Calculated properties

SevenNet-l3i5 (machine-learned potential) gives monoclinic CuGaSSe (Cc, no. 9) a formation energy from the elements of -0.53 eV atom⁻¹.
PBE+D3(BJ) gives trigonal La3Sc2GaTe9 (P31m, no. 157) a formation energy from the elements of -1.00 eV atom⁻¹.